| Compound | Symmetry | System | Functional | Remark | Result |
|---|---|---|---|---|---|
| delafossite CoO2Pd | R-3m | r2SCAN structure | r2SCAN | - | ballistic conductance per area (across the (0001) plane) 0.0236 ×10¹⁵ S/m²; ballistic conductance per area (across the (10-10) plane) 0.388 ×10¹⁵ S/m²; ballistic conductance per area (across the (11-20) plane) 0.425 ×10¹⁵ S/m²; ballistic conductance per area (across the (10-11) plane) 0.384 ×10¹⁵ S/m² |
| body-centered cubic Nb | - | Co_{Nb} | PBEsol | this method missed its lab check | isotropic principal value of the elastic dipole (positive if it expands the crystal) -9.2 eV |
| H/Si(100), coverage 6.8 H nm⁻², adsorbed on the clean p(2×2) buckled-dimer reconstruction | - | removal of one surface atom as SiH2(g), 1.18 nm² cell | HSE06//r2SCAN+rVV10 | not checked against measurements; an upper bound | removal energy (at the easiest site found, with any ligands taken from the surface) 6.62 eV |
| *CCCCC → *CCCC + *C on RhSi(011) (MnP type, Si-terminated, cell axes b < a < c) | - | - | rev-vdW-DF2 | this method missed its lab check | activation barrier from the adsorbed reactant 1.96 eV |
| an isolated pair of neutral W and Tl atoms | - | lowest electronic state found, relative to the separate atoms | scalar-relativistic CCSD(T) | not checked against measurements; lacks spin-orbit coupling, which matters here | interaction energy (2.6 Å apart) -1.714 eV |
| cubic SrTiO3 | Pm-3m | interstitial Ru | HSE06 | - | distance from the Ru atom to its nearest neighbour, O (charge +4) 1.89 Å; distance from the Ru atom to its nearest neighbour, O (charge +3) 1.92 Å; distance from the Ru atom to its nearest neighbour, O (charge +1) 2.01 Å; distance from the Ru atom to its nearest neighbour, O (charge 0) 2.09 Å |
| (311)-twin boundary in MnP-prototype NiSi | - | - | PBEsol | not checked against measurements; the cut leaves faces that lie above the crystal's plain ones | work of separation 3.56 J/m² |
| gaseous GaMeBr2 | - | name: dibromo(methyl)gallium | PBE0-D3(BJ)//ωB97X-D3(BJ) | - | vertical ionization energy 10.10 eV |
| oxygen interstitial (O_i) in amorphous InGaZnO4 | - | at a site where it rests at charge 0 as a peroxide ion, with O bonded to Zn at 1.97 Å, Zn at 2.02 Å, In at 2.52 Å, and O bonded to Ga at 1.92 Å, In at 2.23 Å, Fermi level at the conduction band minimum, against ½O2 | HISS | a learned potential made the glass; not checked against measurements, and a related check on crystals missed; one site in one model | formation energy (charge 0) 0.79 eV; formation energy (charge -2) -1.66 eV |
| TiN | Fm-3m | free-standing 0.63 nm diameter [111] nanowire, 24 atoms per repeat, as Ti12N12 | RPBE on rescaled r2SCAN geometries | not checked against measurements | excess energy over the bulk crystal (0 K) 0.965 eV/atom; excess energy per nominal surface area (0 K) 2.51 J/m² |
| O vacancy with added N near the amorphous Al2O3/amorphous InGaZnO4 interface | - | 0.6 Å into the amorphous Al2O3 from interface 1 | HSE06 | one site in one model; a metastable level; the glass itself may hold the carrier; includes a wider rearrangement of the stack; its depth differs with its charge; this method missed its lab check | transition level above valence band of amorphous InGaZnO4 (+2/+1) 1.95 eV; transition level above valence band of amorphous InGaZnO4 (+1/0) 1.73 eV |
| H adsorbed on clean Cu(111), coverage 18.2 nm⁻² | - | removal of one surface atom as CuH(g), 0.66 nm² cell | rev-vdW-DF2//r2SCAN+rVV10 | not checked against measurements; an upper bound | removal energy (at the easiest site found, with any ligands taken from the surface) 3.70 eV |
| H-covered Si(001)-2×1, with one Ge atom in the nearest like top site that isn't bonded to the site | - | reaction H* + H* → H2(g) (recombinative desorption) at the two atoms of one dimer (Si-H and Si-H), 2.36 nm² cell | transition-state theory on rev-vdW-DF2//r2SCAN+rVV10 | r2SCAN+rVV10 missed its lab check on barriers | log10 of the rate constant of crossing the barrier in s⁻¹ (400 °C) -4.9; log10 of the rate constant of crossing the barrier in s⁻¹ (600 °C) -0.7; log10 of the rate constant of crossing the barrier in s⁻¹ (800 °C) 1.9; log10 of the rate constant of crossing the barrier in s⁻¹ (1000 °C) 3.8 |
| a-In–Ga–Zn–O with cation ratio In:Ga:Zn = 1:3:2 | - | O atom (bonded to 2 Ga and 1 Zn; 3.33 Å from the defect) at an O vacancy holding one H (charge +1; as H on metal; the missing O was bonded to 2 In and 1 Ga; nearest metals Ga at 1.8 Å, In at 2.1 Å, In at 2.2 Å, Ga at 3.1 Å and Ga at 3.2 Å) | LAK on r2SCAN geometries | such values missed their lab check; a learned potential made the glass | quadrupole coupling C_Q of ¹⁷O -3.94 MHz |
| Al | Fm-3m | Ta substituting for Al at the unstable stacking fault for 1/6[11-2] slip on (111) | PBEsol on r2SCAN geometries | not checked against measurements; the reference site may not be converged | segregation energy (on the site nearest the fault plane, negative if bound) 0.051 eV |
| pseudomorphic Nb on Mg(0001) | - | 2 monolayers | r2SCAN+rVV10 | - | work function 4.19 eV; shortest distance from the first layer to substrate Mg 3.04 Å; magnitude of the top layer's Hirshfeld spin moment per atom 0.60 μB; top layer's d-band centre relative to the Fermi level 1.00 eV |
| OZn | P63mc | (0001) I1 intrinsic stacking fault, with 10×10²⁰ free electrons per cm³ | LDA on r2SCAN geometries | not checked against measurements | fault energy 21.5 mJ/m² |
| In2O3 (Ia-3) at a substitutional Hf doping level of 1.9×10²¹/cm³ (6.25% of In positions) | - | periodic array of neutral dopants, site beside 6 O, at the undoped r2SCAN lattice, site symmetry 2, no spin-orbit coupling | HSE06 on r2SCAN geometries | this method missed its lab check; another form is close in energy, and other methods may prefer it | calculated change in the band gap on doping (between the host-like band edges) 0.012 eV |
| conversion of [Ge(C2H3O2)(OH)3(H2O)] to [Ge(C2H3O2)(C2H4O2)(OH)3] in water with uptake of C2H4O2 and release of H2O | - | ligand, in any protonation state: acetate | ωB97M-V/SMD//B3LYP-D4 with no outer waters | not checked against measurements, and ωB97M-V/SMD's mean absolute error on binding constants is 8.1 log units | log10 of the equilibrium constant at 25 °C -0.1; standard Gibbs energy of reaction at 25 °C 0.6 kJ/mol |
| amorphous indium gallium oxide (1:2 In:Ga) with one O replaced by N | - | at an O site originally bonded to Ga at 1.88 Å, Ga at 1.91 Å, Ga at 1.95 Å | HISS | a learned potential made the glass; not checked against measurements, and a related check on crystals missed; one site in one model | reaction energy of filling the O vacancy (negative if favourable) (from ½N2, charge 0 when empty and -1 when filled, Fermi level at the conduction band minimum) -1.70 eV; reaction energy of filling the O vacancy (negative if favourable) (from ½N2, charge +2 when empty and -1 when filled, Fermi level at the conduction band minimum) -2.36 eV |
| wurtzite GaN | P63mc | F on N's site, neutral, F relaxed off the site, like an interstitial beside a vacancy | r2SCAN | - | displacement of F from the lattice site 1.02 Å |
| the gas-phase ion-pair formation e⁻ + SiMe3(NHMe) → SiMe2(NHMe)⁺ + CH3⁻ + e⁻ | - | - | r2SCAN-D4//ωB97X-D3(BJ) | not checked against measurements | thermochemical threshold energy at 0 K 9.29 eV |
| non-crystalline SiBCN with 8 atom % H (represented by Si28B24N54C8H10) | - | one H2 molecule, at one cell's lowest site, centred 2.31 Å from the nearest atom of the undisturbed glass, closest contact H to H 2.31 Å | r2SCAN+rVV10 | not checked against measurements; the glass is a bond-switching model; for the intact gas, which may also react with the glass | solution energy (from the free gas, negative if bound) -0.16 eV; zero-point correction to the solution energy 0.07 eV |
| hydroxylated monoclinic ZrO2 (-111) surface with a bridging OH density of 4.5 nm⁻² | - | HfI4 adsorbed, 1.33 nm² cell | HSE06-D3(BJ)//r2SCAN+rVV10 | not checked against measurements; includes a rearrangement of the surface | molecular adsorption energy (negative if bound) -4.13 eV |